Simulation summary

When the (12-32) surface of Pb2AlNbO6 [Fm-3m] is calculated with r²SCAN, the γ_surf is 0.92 J/m^2. We ran HSE06 on Al5AgS8 [P4332] and found that its net magnetization is 0.00 Bohr magnetons per atom. We ran r²SCAN on LiPaO3 [Cmcm] and found that its ρ_calc is 8.26 g cm⁻³, its E_compound − E_competing phases is -37 meV per atom and its energy of cohesion is 6.71 eV per atom. When Al5Fe2 [P63/mmc] is calculated with r²SCAN, the heat of formation is -0.22 eV per atom. When Al5Fe2 (Cmcm) is measured, the formation enthalpy is -178 kJ/mol (298 K, reaction of elemental powders, possibly incomplete, DSC reaction synthesis). When Co4Lu5Ge10 [P4/mbm] is calculated with r²SCAN, the bulk elastic modulus is 119 GPa. When Cd4Ta2O9 [Cc] is calculated with HSE06, the theoretical lowest direct bandgap is 3.89 eV and the theoretical E_g^SOC is 3.86 eV. We ran band alignment in G0W0 (on r²SCAN's bands) on the (1 0 0) surface plane of CdMgSe2 [P-4m2] (remark: from the mean of two faces 0.3 eV apart) and found that its IP (G0W0) is 7.33 eV and its one-shot GW electron affinity at the most stable facet is 4.25 eV. We ran HSEsol on Al2MgP2S [Pmn21] and found that its heat of formation is -0.96 eV per atom.